Simulation summary

LAK gives Pb4SnSe2Te3 (Imm2) a CBM effective mass of 0.22 m_0. GW (G0W0 from HSE06) predicts that monoclinic Cs2BaPb2Te4 (C2/m, no. 12) (applied [001]–[010] shear of +3.6%) has a calculated Eg of 1.7 eV.